Within PBEsol, V2GaC (P63/mmc) (-1.5% biaxial strain in the (0001) plane) (remark: without LO-TO splitting) is found to have a highest Γ-point phonon frequency of 740 cm^-1.
Zn2HgSe2Te (Cm, #8) was studied in Stillinger-Weber (force field) (remark: without LO-TO splitting), where its highest Γ-point phonon frequency equals 321 cm^-1.
Within MACE-MPA-0 (machine-learned potential), Y5SbP4 (Immm, #71) (remark: without LO-TO splitting) is found to have a highest Γ-point phonon frequency of 288 cm^-1.
Within BEEF-vdW, L12 TiIr3 (Pm-3m) (remark: without LO-TO splitting) is found to have a highest Γ-point phonon frequency of 202 cm^-1.
Within r²SCAN, Ge2SiN4 (Imma, #74) (-1.5% biaxial strain in the (001) plane) (remark: without LO-TO splitting) is found to have a highest Γ-point phonon frequency of 925 cm^-1.
Within r²SCAN+D3(BJ), Ga4TeS3 (P3m1) (remark: without LO-TO splitting) is found to have a highest Γ-point phonon frequency of 341 cm^-1.
Within SevenNet-0 (machine-learned potential), LuCoSi (P4/nmm, #129) (remark: without LO-TO splitting) is found to have a highest Γ-point phonon frequency of 354 cm^-1.
NbCoGa2 (P4/mmm, #123) (-1% uniaxial strain along [100]) was studied in PBEsol (remark: without LO-TO splitting), where its highest Γ-point phonon frequency equals 255 cm^-1.